Crystal & Symmetry & Case & Method & Remark & Result & measured \\
\hline
triclinic Cu$_{2}$Al$_{2}$Se$_{2}$TeS & P1 & - & LDA & - & direction-averaged hole mass m$_{h}$ (harmonic mean) 0.343 m_e & - \\
Mg4IrPtSi2 & P-6m2 & (11-20) surface, 6.3 Å film & r2SCAN & - & vacuum work function 4.15 eV & - \\
trigonal Mo$_{3}$IrPtAl$_{3}$ & P3 & - & HSE06 & - & atomic volume 15.0 Å³ per atom & - \\
(110)-oriented tetragonal Zr$_{3}$Fe$_{2}$Cu surface & P4/mmm & 8.8 Å film & SCAN+rVV10 & - & electronic density of states near the Fermi level (within about 0.2 eV) 0.765 states/eV per atom & - \\
(101)-oriented tetragonal Pd$_{2}$Cu surface & I4/mmm & 13.2 Å film & PBEsol & - & vacuum work function 4.89 eV & - \\
triclinic Pd$_{4}$Au$_{2}$Ag & P1 & neutral Au vacancy (next to 2 Ag, 2 Au and 8 Pd), 28-atom cell & r2SCAN & - & mean outward NN displacement Δr around the defect -0.044 Å; largest displacement of a host atom 0.091 Å & - \\
(110)-oriented orthorhombic Sc$_{2}$SiSe surface & Cmcm & 7.6 Å film & r²SCAN+SOC & - & E$_{surf}$ 1.56 J/m^2 & - \\
RbKAuP & Amm2 & - & r2SCAN & - & length of lattice vector a 6.322 Å; lattice parameter b 10.05 Å; c-axis length 7.497 Å & - \\
(10-10)-oriented hexagonal BaMgAu surface & P-62m & 7.0 Å film & r2SCAN & - & E$_{surf}$ 0.62 J/m^2 & - \\
cubic Cs$_{2}$BiF$_{6}$ & Fm-3m & - & PBEsol & - & atomic volume 22.4 Å³ per atom & - \\
kyanite (Al$_{2}$SiO$_{5}$) & P-1 & Fe at the Si position (site 2 of 2), 1 in 4 & rSCAN & - & theoretical widest gap in the density of states around E$_{F}$ 2.984 eV; theoretical occupied-unoccupied gap 0.704 eV & undoped Al2SiO5 (kyanite, P-1): band gap = 9.4 eV (300 K, normal-incidence specular reflectance) \\
(100)-oriented tetragonal YPd$_{2}$Zn$_{4}$ surface & P4$_{2}$/mnm & 7.3 Å film & TASK & - & vacuum work function 3.66 eV & - \\
1T-HfS$_{2}$ & - & - & PBE0@PBE & - & theoretical direct gap E$_{g}$,dir 3.614 eV & - \\
orthorhombic WMo$_{3}$S$_{4}$Te$_{4}$ & Pmm2 & neutral Mo vacancy (next to 2 S and 4 Te), 24-atom cell & r²SCAN+rVV10 & - & mean outward NN displacement Δr around the defect -0.073 Å; largest displacement of a host atom 0.150 Å & - \\
hexagonal Cu$_{3}$Sn & P6$_{3}$/mmc & Ir at the Cu position, 1 in 18 & r2SCAN & - & electronic density of states near the Fermi level (within about 0.4 eV) 0.298 states/eV per atom & - \\
Cr4Al5 & I4/mmm & - & vdW-DF2 & - & net spin moment 0.31 μB/atom & - \\
orthorhombic YFeO3 & Pnma & (100) surface, 11.1 Å film & PBEsol & - & vacuum work function 4.23 eV & - \\
(110)-oriented tetragonal SrMg$_{3}$La$_{2}$ surface & P4/mmm & 8.4 Å film & v2-sregTM & - & vacuum work function 3.21 eV & - \\
MgLa2FeSe5S & P1 & - & PBEsol & - & volumetric mass density 5.878 g/cm³; mean NN distance 2.477 Å; length of lattice vector a 6.216 Å; lattice parameter b 6.507 Å; c-axis length 6.707 Å; average bond length from S to its 2 closest atoms 2.372 Å & - \\
(110)-oriented orthorhombic Pt$_{3}$Ni$_{7}$ surface & Pmm2 & 4.2 Å film & r2SCAN & - & net spin moment 0.77 μB/atom & - \\
BaSr5TiO8 & P4/mmm & middle pair & MACE-MPA-0 (machine-learned potential) & - & pair interaction energy E$_{int}$ (negative values indicate attraction) -0.009 eV & - \\
monoclinic AsP & P2$_{1}$/m & isolated sheet, 1 layer & rVV10 & - & heat of formation 0.17 eV atom⁻¹ & - \\
Sb2AsS2 & C2/m & Si substituting for As, 1 in 6 & SOGGA & doubtful: it includes the strain energy of another functional's geometry & energy of substitution 0.88 eV & - \\
trigonal HgGaTeI & P3m1 & isolated sheet, 3 layers & HSE06+D3 & doubtful & ionization potential (IP) 4.76 eV & - \\